Simulation summary

| Crystal | Case | Method | Remark | Result |
|---|---|---|---|---|
| reaction Ru(chd)(CO)3* → Ru(CO)3* + chd* on Ru(10-15) | chd: 1,3-cyclohexadiene | harmonic transition-state theory on optB88-vdW//rev-vdW-DF2 | the same calculation in rev-vdW-DF2 missed its lab check on barriers; it probably has a faster way to split; DFT didn't follow the whole path | log10 of the forward rate coefficient in s⁻¹ at 200 °C 6.5; log10 of the forward rate coefficient in s⁻¹ at 300 °C 7.7; log10 of the forward rate coefficient in s⁻¹ at 400 °C 8.6; log10 of the reverse reaction rate per site in s⁻¹ at unit coverages and 300 °C -10.8; common logarithm of the reaction probability per molecule striking the surface from the gas at 300 °C 0.0 |
| scission of surface-bound SiH3SiH2 into surface-bound SiH3 and SiH2 on Mo(321) | - | harmonic transition-state theory on rev-vdW-DF2 | this method missed its lab check on barriers; an adsorbate has partly split; the barrier may be far too high, as the path may not begin at the reactant's lowest pose | log10 of the forward rate coefficient in s⁻¹ at 200 °C 5.4; log10 of the forward rate coefficient in s⁻¹ at 300 °C 6.7; log10 of the forward rate coefficient in s⁻¹ at 400 °C 7.6 |
| reaction Ir(cod)(Cp)* → Ir(Cp)* + cod* on Ir(111) | cod: 1,5-cyclooctadiene | harmonic transition-state theory on optB88-vdW//rev-vdW-DF2 | the same calculation in rev-vdW-DF2 missed its lab check on barriers; DFT didn't follow the whole path | log10 of the forward rate coefficient in s⁻¹ at 200 °C -4.2; log10 of the forward rate coefficient in s⁻¹ at 300 °C -1.1; log10 of the forward rate coefficient in s⁻¹ at 400 °C 1.2; log10 of the reverse reaction rate per site in s⁻¹ at unit coverages and 300 °C -18.8; common logarithm of the reaction probability per molecule striking the surface from the gas at 300 °C -7.7 |